Computed values

Task: estimate the PBEsol result for HfLiTeSe (R3m, rhombohedral) (pressurized to 8 GPa).
Answer: volume 19.0 Å³ per atom

Q: What does r2SCAN give for CeS (Fm-3m) (on the lattice of LaS)?
A: The net magnetic moment μ is 0.59 Bohr magnetons per atom.

Task: estimate the PBEsol result for SrAg2Si2 (I4/mmm, tetragonal) (ε_biax = +2% in the (001) plane, all other strains zero) (remark: without LO-TO splitting).
Answer: maximum zone-center phonon frequency (no LO-TO splitting) 375 cm⁻¹

Measurements on CrF3 (rhombohedral VF3 type, R-3c) find an ordered moment of 3 μB (for Cr, neutron diffraction).
Task: estimate the rSCAN result for CrF3 (R-3c, rhombohedral) (FM state).
Answer: max. atomic spin moment m_s 2.857 Bohr magnetons

Q: What does PBE give for LaScAl2O6 (P4/mmm, tetragonal)?
A: The volume is 10.4 Å³ per atom.

Task: estimate the PBE result for C11b MoGe2 (under biaxial strain of -0.5% in the (001) plane).
Answer: density of states within about 0.2 eV of the Fermi energy 0.276 states/eV per atom, mean carrier speed at the Fermi energy 4.023 10⁵ m/s, E(ε) − E(0) 0.909 meV per atom and average in-plane stress (tensile positive) -1.822 GPa

Task: estimate the LAK result for ThTi2O6 (C2/m, monoclinic) (+3% [001] uniaxial strain, lateral dimensions fixed).
Answer: computed bandgap energy 3.62 eV

Task: estimate the SCAN result for KFe2Sb2 (I4/mmm, tetragonal) (at the lattice parameters of KFe2As2).
Answer: spin polarization P close to the Fermi level -7.13 % and max. atomic spin moment m_s 1.803 Bohr magnetons